Simulation summary

Within r2SCAN+rVV10, the band of the Si-O stretch of OH bonded to Si (mixed with the motion of the slab's own bonds; the higher in wavenumber of 2 such; 2 modes per cell) at the reacting site before the step O-HfCl3* + MeNH2 → O-HfCl2(NHMe)* + HCl (earlier: HfCl4 binds at O-H and loses Cl as HCl) on SiO₂(101) (α-cristobalite, 4.9 single silanols/nm²) (simulation cell of 1.6 nm²) is found to have an average length of the stretching bonds of 1.615 Å, a longitudinal interatomic force constant (Cartesian IFC) of the bond of 28.7 eV/Å² and a weight of the assigned motion in the band of 70 %.